DFT results

[ωB97X-D3(BJ)] gaseous CF3C≡CH⁺, doublet, cation of: 3,3,3-trifluoropropyne: C–H bond length = 1.082 Å, shortest bond distance r(C–C) = 1.244 Å, longest bond distance R(C–C) = 1.534 Å, C-F bond length (min.) = 1.311 Å, maximum bond length d_max(C–F) = 1.322 Å
[ωB97X-D3(BJ)] gaseous HtBu-amd⁺, doublet, cation of: N,N'-di-tert-butylacetamidine: C–H bond length = 1.099 Å, shortest bond distance r(C–C) = 1.509 Å, longest bond distance R(C–C) = 1.549 Å, C-N bond length (min.) = 1.311 Å, maximum bond length d_max(C–N) = 1.499 Å, N–H bond length = 1.011 Å
[ωB97X-D3(BJ)] gaseous C2HF⁺, doublet, cation of: fluoroacetylene: C–H bond length = 1.081 Å, interatomic distance d(C-C) = 1.238 Å, C–F bond length = 1.218 Å
[ωB97X-D3(BJ)] gaseous c-C4H8, name: cyclobutane: C–H bond length = 1.093 Å, bond distance R(C-C) = 1.547 Å
[ωB97X-D3(BJ)] gaseous benzotriazole⁺, doublet, cation of: benzotriazole: C–H bond length = 1.093 Å, shortest bond distance r(C–C) = 1.367 Å, longest bond distance R(C–C) = 1.440 Å, C-N bond length (min.) = 1.317 Å, maximum bond length d_max(C–N) = 1.410 Å, N–H bond length = 1.014 Å
[ωB97X-D3(BJ)] gaseous (CF3)2C=CH2, name: hexafluoroisobutene: C–H bond length = 1.083 Å, shortest bond distance r(C–C) = 1.321 Å, longest bond distance R(C–C) = 1.513 Å, C–F bond length = 1.343 Å
[ωB97X-D3(BJ)] gaseous C2H3Cl⁺, doublet, cation of: chloroethylene: C–H bond length = 1.086 Å, interatomic distance d(C-C) = 1.395 Å, C–Cl bond length = 1.635 Å
[ωB97X-D3(BJ)] gaseous (CH2SiH2)3, name: 1,3,5-trisilacyclohexane: C–H bond length = 1.104 Å, C–Si bond length = 1.869 Å, Si–H bond length = 1.490 Å